Calculated properties

At the r2SCAN+rVV10//rev-vdW-DF2 level, the surface reaction SiI<sub>2</sub>OC(CH<sub>3</sub>)(CHC(CH<sub>3</sub>)(O))(ads) → SiIOC(CH<sub>3</sub>)(CHC(CH<sub>3</sub>)(O))(ads) + I(ads) on IrSi(011) with Si termination (b < a < c setting) (remark: not checked against measurements) shows a reaction energy with each species adsorbed separately of -0.86 eV.